First-principles data

formula & space group & method & CBM effective mass [m_0] \\
\hline
AlMnYO5 & Pbam, No. 55 & r2SCAN+U & 3.10 \\
Fr2AgBiI6 & Fm-3m & r2SCAN+rVV10 & 0.22 \\
InGeF3 & P21, No. 4 & r2SCAN+rVV10 & 0.53 \\
CrNa3Rb3Br8 & C2/m, No. 12 & r2SCAN+U+rVV10 & 5.90 \\
Sr3LaCo2O8 & Cm & r2SCAN+U & 4.30 \\
RuBa2O5 & I4mm, No. 107 & r²SCAN & 5.10 \\
RbBaSiO3(OH) & P21 & r²SCAN & 0.48 \\
RhCdRbF6 & Imma, No. 74 & r²SCAN & 2.00 \\